Formula	Space group	Case	Functional	Remark	Result
4H-silicon carbide	-	vacancy–chlorine complex (Vac<sub>Si</sub>–Cl<sub>C</sub>), hk pair with h on the Si sublattice and k on the C sublattice, net magnetic moment 1 μB when the charge is +2 and 2 μB when it is +1	HISS	the spin is unsure; may be a broken-symmetry spin state; other motions may carry the capture; such barriers missed their lab check, and real ones can be far lower	nonradiative electron capture barrier in the Marcus approximation, charge state +2 before capture 2.35 eV
Ge(111), with one H on each top Ge atom, after adsorbing 4.8 H per nm²	-	removal of one surface atom as GeH3(g), 1.25 nm² cell	rev-vdW-DF2//r2SCAN+rVV10	not checked against measurements; a rebuilt layer, which a real surface needn't reach; an upper bound	lowest removal energy found among the sites, with any ligands supplied by the surface 2.59 eV
amorphous In-Ga-Zn oxide (In:Ga:Zn = 10:1:1)	-	O atom (bonded to 3 In at 2.09 to 2.21 Å) (the lower in coupling of 2 such), defect-free, quenched sample 5	HSE06 on r2SCAN geometries	such values missed their lab check; a learned potential made the glass	C_Q(¹⁷O) 3.49 MHz
diamond (carbon)	-	selenium on a lattice site (Se<sub>C</sub>), net spin moment: 0 μB for charge +2, 1 μB for charge +1	HSE06 hybrid DFT	-	transition level ε(+2/+1) measured from the VBM 2.91 eV; transition level ε(+2/+1) measured down from the CBM 2.38 eV
the reaction Si2H6* → SiH3SiH2* + H* on Mo(110) precovered with 7.1 F per nm²	-	1.12 nm² cell	harmonic transition-state theory on r2SCAN+rVV10//rev-vdW-DF2	the same calculation in rev-vdW-DF2 missed its lab check on clean surfaces' barriers; the layer rearranges into a higher form than its reference, and a lower one may exist; an adsorbate has partly split	log10 of the reverse rate coefficient in s⁻¹ per surface site at 300 °C, for unit coverages of the reacting species 11.3
HfO2/SiO2 on Si0.75Ge0.25(001) strained to Si	-	added F atom (bonded to 1 Si at 1.60 Å; 0.4 Å into the amorphous SiO2 from the Si0.75Ge0.25/SiO2 interface at the channel's upper face) at a Si dangling bond (backed by one Ge, one O and one Si) with added F (charge 0; 0.2 Å into the Si0.75Ge0.25 from the Si0.75Ge0.25/SiO2 interface at the channel's upper face) in a stack	PBEsol ΔSCF on HSE06 geometries	atoms' shifts narrowly missed their lab check; one small model of the interface; the alloy is an ordered stand-in	F 1s core-level energy below the Si<sub>0.75</sub>Ge<sub>0.25</sub> valence band maximum, with one-point calibration to experiment 685.77 eV
amorphous phase of ZrSiO<sub>4</sub>	-	reaction Si-O + H2 → Si-H + H-O of one molecule with one Si-O bond, 1.59 Å Si–O bond, the one site taken for a low TS, attacked Si neighbours 4 O, leaving O neighbours 1 Si and 1 Zr, 126° to the bond, TS configuration	r2SCAN+rVV10	a learned potential made the glass; other bonds change too; the highest of 2 saddles; the attacked bond doesn't fully break	imaginary frequency (rest of the glass fixed) 280 cm^-1; distance of the departing oxygen atom from the attacked silicon atom 1.65 Å; Si(attacked)–H(attacking, from the molecule) distance 2.60 Å; d(H_attacking–H_transferred) 1.55 Å; distance between the leaving O and the transferred H 0.99 Å
reaction NiCp(NO)* → Ni(cyclo[CCHCHCHCH])(NO)* + H* on Ni/Si-terminated NiSi(111) precovered with 2.6 N(CH3)2 per nm²	-	surface cell area 1.16 nm²	harmonic transition-state theory on RPBE//rev-vdW-DF2	the layer rearranges into a higher form than its reference, and a lower one may exist; an adsorbed state may be short-lived; a lower path may have been missed; may be too fast, as any rise to the separated fragments isn't counted; the reactant is unbound in this method, so this means little	200 °C forward rate constant, log10(k/s⁻¹) -2.8; 300 °C forward rate constant, log10(k/s⁻¹) 0.1; 400 °C forward rate constant, log10(k/s⁻¹) 2.1
parallel bilayer of Bi2Se3 in AbCaB AbCaB stacking	-	stacking notation starts at the bottom, capitals mark anions	r2SCAN+rVV10	not checked against measurements	energy of the top of the valence band measured from the vacuum level on the upper side, at 0.08 of the distance from Γ to K -5.938 eV; layer 1 contribution to the VBM (layers counted from the bottom) 50 %; layer 2 contribution to the VBM (layers counted from the bottom) 50 %; energy of the conduction band bottom at the zone centre with the top-side vacuum level set to zero -5.006 eV; layer-projected weight of the conduction band minimum (CBM) on layer 1 from the bottom 50 %; layer-projected weight of the conduction band minimum (CBM) on layer 2 from the bottom 50 %
gaseous TeH	-	name: tellurium monohydride	binary-encounter-Bethe (BEB) theory on G0W0 levels//ωB97X-D3(BJ)	this method missed its lab check	maximum total electron ionization cross section σ<sub>max</sub> 6.27 Å²
wurtzite aluminum nitride	#186	oxygen–oxygen complex (O<sub>N</sub>–O<sub>N</sub>), -1 charge state, S = 1/2, symmetry close to C1	r2SCAN on HSE06 geometries	this charge is never the stable one	total net spin on aluminum atoms 0.67 electrons; total net spin on nitrogen atoms 0.30 electrons; total net spin on oxygen atoms 0.03 electrons
rutile GeO2	P42/mnm	Hg on Ge's site, in its lowest form at each charge	HSE06 hybrid DFT	the supercell may bias an open shell's anisotropy; not checked against measurements	change in defect formation energy at -1.5% volumetric strain under hydrostatic deformation, charge state -1, Fermi level at the VBM 385 meV; change in defect formation energy at +1.5% volumetric strain under hydrostatic deformation, charge state -1, Fermi level at the VBM -370 meV; change in defect formation energy at +2% biaxial strain in the (001) plane for charge state -1, with the Fermi level at the VBM -593 meV; change in defect formation energy at -1% strain under uniaxial stress along [100], charge state -1, Fermi level at the VBM 92 meV; change in defect formation energy at +1% strain under uniaxial stress along [100], charge state -1, Fermi level at the VBM -89 meV
Si etch reaction in which HF(aq) and H<sub>3</sub>O⁺(aq) cleave the Si-Si bond of the model cluster Si(SiH<sub>3</sub>)<sub>2</sub>F-SiH<sub>3</sub>	-	extra explicit H2O: 3, etchant: 1 mol/L, preassociated, mechanism: associative	r2SCAN-D4/SMD//B3LYP-D4	this method missed its lab check	overall free-energy barrier ΔG‡ (25 °C, largest climb from the reactants or any earlier minimum) 132.2 kJ/mol; log10 of the reaction rate per bond in 1/s from the Eyring equation at 25 °C with the preassociated etchant complex at 1 M -10.4
β-Si<sub>3</sub>N<sub>4</sub>(10-10) functionalized with NH<sub>2</sub> at 4.5/nm² and NH at 4.5/nm²	-	band of the symmetric N-C stretch of CH3 bonded to N (3 modes per cell) at the reacting site after the step N-H* + Hf(NMe2)4 → N-Hf(NMe2)3* + HNMe2, cell area 1.3 nm²	DFT (PBEsol)	such values missed their lab check in r2SCAN+rVV10; the product may have lower forms	intensity-weighted band center in the harmonic approximation 966 cm^-1
monoclinic IGZO (InGaZnO<sub>4</sub>)	#10	tungsten–lithium complex (W<sub>In</sub>–Li<sub>Zn</sub>), Ga and Zn ordered in rows, charge 0, spin 1, on the In site with 6 O at a mean 2.19 Å, about C1 symmetry, nucleus: Ga with 5 O at 1.84 to 2.17 Å, 3.59 Å from the atom with the most spin	PBEsol on HSE06 geometries	sensitive to the k-mesh	C<sub>Q</sub>(⁶⁹Ga) 18.0 MHz; ∫(ρ↑ − ρ↓) dV over the atom's Voronoi cell 0.001 electrons
Rh(acac)(cod) adsorbed on Rh(211) precovered with 4.5 Si per nm²	-	1.78 nm² cell, acac: acetylacetonate, cod: 1,5-cyclooctadiene	rev-vdW-DF2	-	q<sub>ads</sub> (Bader) -1.20 e; ΔΦ (after minus before adsorption) -1.17 eV; top harmonic vibrational frequency of the adsorbed species 3013 cm^-1